First-principles data

Compound; Case; Theory; Remark; Result
the reaction Ir(Me-amd)(CO)2* → Ir(CH3NC(CH3)NCH2)(CO)2* + H* on Ir(111) precovered with 23.6 B per nm²; 1.61 nm² cell, Me-amd: N,N'-dimethylacetamidinate; RPBE//rev-vdW-DF2; "the surface itself rearranges; the layer rearranges into a higher form than its reference, and a lower one may exist; the search may have missed a lower arrangement of the layer; the barrier may be too low, as DFT didn't follow the whole path"; "forward activation barrier from the adsorbed reactant 1.14 eV; activation barrier for the back reaction starting from separately adsorbed products 3.12 eV; transition-state level on the energy profile, with the gas-phase reactant as zero -0.04 eV"
bond scission of adsorbed CHCHO that gives C₂H₂* and O* on rhodium (100); -; r2SCAN+rVV10//rev-vdW-DF2; the same calculation in rev-vdW-DF2 missed its lab check; forward activation barrier from the adsorbed reactant 1.21 eV